Simulation summary

1. otherwise hydrogen-terminated Si(001) 2x1 surface with rebonded SB-type steps, reaction H2O(g) → OH* + H* (dissociative adsorption) at the two atoms of the upper terrace's last dimer (bare Si and bare Si), 4.73 nm² cell: r2SCAN+rVV10 (remark: not checked against measurements) pre-reaction adsorption energy, negative when bound -0.65 eV, ΔE_rxn from the separated reactants to the product -2.71 eV
2. α-cristobalite SiO2(101) with 4.9 single Si-OH groups per nm², reaction O-ZrCl3* + H2O → O-ZrCl2(OH)* + HCl (co-reactant's ligand exchange; following O-H* + ZrCl4 → O-ZrCl3* + HCl; the grafted Zr is bonded to one O and one OH of the surface), 1.63 nm² cell: HSE06-D3(BJ)//r2SCAN+rVV10 (remark: not checked against measurements) pre-reaction adsorption energy, negative when bound -0.93 eV, reaction energy ΔE, separated reactants → separated products 0.32 eV, product-complex energy relative to the separated reactants (products adsorbed, not yet desorbed) 0.09 eV, desorption energy of the gaseous product 0.23 eV
3. Si(001)-(2×1):H surface, apart from the reacting sites, reaction Si3H8(g) → Si2H5* + SiH3* (dissociative adsorption; Si2H5 goes to the Ge atom and SiH3 to the Si atom) at the two atoms of one dimer (bare Si and bare Ge), 2.36 nm² cell: ωB97M-V//r2SCAN+rVV10 (remark: not checked against measurements) pre-reaction adsorption energy, negative when bound -0.76 eV, ΔE_rxn from the separated reactants to the product -2.72 eV
4. hydroxylated monoclinic ZrO2(-111), with 4.5 bridging OH per nm², reaction O-H* + SiH(NMe2)3 → O-SiH(NMe2)2* + HNMe2 (first ligand exchange), 1.33 nm² cell: rev-vdW-DF2//r2SCAN+rVV10 (remark: not checked against measurements; a more strongly bound state lies off this path) pre-reaction adsorption energy, negative when bound -0.90 eV
5. β-Si3N4(0001) with 6.0 NH2 and 6.0 NH per nm², reaction N-Hf(NMe2)3* + N2H4 → N-Hf(NMe2)2(NHNH2)* + HNMe2 (co-reactant's ligand exchange; following N-H* + Hf(NMe2)4 → N-Hf(NMe2)3* + HNMe2; the grafted Hf is bonded to one NH and one NH2 of the surface), 1.50 nm² cell: RPBE//r2SCAN+rVV10 (remark: not checked against measurements) pre-reaction adsorption energy, negative when bound -0.26 eV, reaction energy ΔE, separated reactants → separated products -0.20 eV, ΔE_rxn from the separated reactants to the separated products, at the most favourable site found -0.40 eV, product-complex energy relative to the separated reactants (products adsorbed, not yet desorbed) 0.09 eV, desorption energy of the gaseous product -0.29 eV
6. otherwise H-covered Ge(110), reaction SiH3Cl(g) → SiH2Cl* + H* (dissociative adsorption) at two bonded surface atoms (bare Ge and bare Ge), 1.36 nm² cell: HSE06-D3(BJ)//r2SCAN+rVV10 with a ωB97M-V cluster correction (remark: not checked against measurements) pre-reaction adsorption energy, negative when bound -0.43 eV, ΔE_rxn from the separated reactants to the product -1.78 eV